Calculated properties

crystal; space group; system; lab value; functional; remark; result
Hf3ZrO8; Amm2, orthorhombic; Nb_Hf defect (site 1 of 2), 1 out of 6; -; r2SCANh; -; "calculated widest band gap in the vicinity of the Fermi level 3.264 eV; calculated energy of the lowest unoccupied state relative to the highest occupied state 1.352 eV; net spin magnetisation per cell 1 μB; maximum local spin moment 0.778 μB"
K3Li3PAs; R3m, rhombohedral; Sn_As defect, 1 out of 4; -; HSE06 hybrid DFT; doubtful; calculated widest band gap in the vicinity of the Fermi level 0.603 eV
Al4TeSe2S; P3m1; neutral S vacancy, 32-atom cell; -; LAK; -; "calculated widest band gap in the vicinity of the Fermi level 0.437 eV; calculated energy of the lowest unoccupied state relative to the highest occupied state 0.437 eV"
Pb8SSe3Te4; C2/m, monoclinic; neutral S_Se defect (site 1 of 2), periodic cell with 32 atoms; -; DFT (PBE); -; "calculated widest band gap in the vicinity of the Fermi level 0.348 eV; calculated energy of the lowest unoccupied state relative to the highest occupied state 0.348 eV"
zinc-blende AlAs; F-43m, cubic; neutral Al_As defect, periodic cell with 54 atoms; undoped AlAs (F-43m): band gap = 2.16 eV (298 K); DFT (PBEsol); -; "calculated widest band gap in the vicinity of the Fermi level 0.468 eV; calculated energy of the lowest unoccupied state relative to the highest occupied state 0.000 eV"
BiInS3; -; Ge_In defect in a sheet, 1 out of 7; -; DFT (PBEsol); -; "calculated widest band gap in the vicinity of the Fermi level 0.625 eV; calculated energy of the lowest unoccupied state relative to the highest occupied state 0.230 eV"
HfZrS3Se; P3m1, trigonal; neutral V_S defect (site 1 of 3), periodic cell with 24 atoms; -; DFT (PBE); doubtful; calculated widest band gap in the vicinity of the Fermi level 0.283 eV
Mg2AsBr; R3m, rhombohedral; -; -; HSE06+D3(BJ); -; "calculated widest band gap in the vicinity of the Fermi level 0.816 eV; calculated energy of the lowest unoccupied state relative to the highest occupied state 0.816 eV"